CrRu<sub>3</sub>(11-20) slab in P-6m2, no. 187, d<sub>slab</sub> = 8.0 Å by DFT-PBEsol → DOS near E<sub>F</sub> (about ±0.2 eV) 1.155 states/eV per atom
Sc<sub>6</sub>BiSe<sub>3</sub> in P2<sub>1</sub>/m, no. 11 by DFT-HSE06 (remark: doubtful: it includes the strain energy of another functional's geometry) → formation energy per atom -1.18 eV atom⁻¹
Zr<sub>2</sub>NiS<sub>4</sub>(010) slab in Cm, no. 8, d<sub>slab</sub> = 7.3 Å by r2SCAN+rVV10 → ionization potential 4.80 eV
YPd<sub>6</sub>Cu<sub>6</sub> in C2/m, no. 12, Au atom occupying a Pd lattice site (AuPd) (site 3 of 3), 1 of 12 replaced by r2SCAN+SOC → DOS near E<sub>F</sub> (about ±0.4 eV) 0.321 states/eV per atom
In<sub>2</sub>SnO<sub>5</sub>(001) slab in Cmcm, no. 63, d<sub>slab</sub> = 5.2 Å by MACE-MPA-0+D3(BJ) (machine-learned potential) → specific surface energy 1.49 J/m^2
MnPd<sub>4</sub>(001) slab in I4/m, no. 87, d<sub>slab</sub> = 3.9 Å by DFT-r2SCAN (remark: not the ground state) → E<sub>vac</sub> − E<sub>F</sub> 4.77 eV
Ba2AuN in #166, arsenic-for-nitrogen substitution, 1 in every 13 substituted by DFT-HSE06 → lattice parameter a 4.115 Å, unit-cell parameter c 23.95 Å, doped-site bond distance d<sub>avg</sub>, averaged over the 6 nearest neighbours 3.136 Å, relative change in volume per atom 2.300 %
NiBi<sub>2</sub>O<sub>6</sub>(001) slab in P4<sub>2</sub>/mnm, no. 136, d<sub>slab</sub> = 19.5 Å by DFT-r2SCAN (remark: doubtful) → specific surface energy 1.42 J/m^2
Fe<sub>3</sub>CoPd<sub>2</sub>Ni<sub>6</sub> in Pm, no. 6, Cu atom occupying a Fe lattice site (CuFe) (next to 9 Ni and 3 Pd), 1 of 6 replaced by DFT-r2SCAN → lattice parameter a 5.118 Å, unit cell dimension b 3.573 Å, unit-cell parameter c 8.033 Å, doped-site bond distance d<sub>avg</sub>, averaged over the 12 nearest neighbours 2.557 Å, relative change in volume per atom -0.272 %
TaIr in Pmma, no. 51, Au atom occupying an Ir lattice site (AuIr) (site 1 of 2), 1 of 12 replaced by DFT (LDA) → DOS near E<sub>F</sub> (about ±0.4 eV) 0.756 states/eV per atom
NbW<sub>3</sub>CoNi<sub>3</sub>Ge<sub>4</sub> in Pm, no. 6 by r2SCAN+rVV10 → cell volume per atom 13.4 Å^3/atom
La<sub>2</sub>ZnPtO<sub>6</sub> in R-3, no. 148 by DFT-PBEsol → C<sub>13</sub> 121.6 GPa, C<sub>33</sub> 224.0 GPa, C<sub>44</sub> 54.77 GPa, Poisson's ratio (Hill) 0.361, polycrystalline longitudinal sound velocity 5.273 km/s, polycrystalline transverse sound velocity 2.457 km/s
OsBiSe(010) slab in P2<sub>1</sub>/c, no. 14, d<sub>slab</sub> = 6.4 Å by DFT-PBEsol (remark: doubtful: the gap is so narrow that the bands may be crossed or inverted) → theoretical band gap 0.12 eV
MgSn2O3 in Pmmn, sheet, 2 layers by HSE06+D3 → cleavage energy E<sub>cl</sub> 0.32 J/m^2
Zr<sub>2</sub>FeIn in P4/mmm, no. 123 by DFT-PBEsol → lowest optical phonon frequency at Γ (imaginary shown as negative) 80.62 cm^-1
Zr<sub>2</sub>CoNiSb<sub>2</sub> in Fdd2, no. 43, Pt atom occupying a Co lattice site (PtCo), 1 of 4 replaced by DFT-HSE06 (remark: doubtful: it includes the strain energy of another functional's geometry) → substitution energy -0.69 eV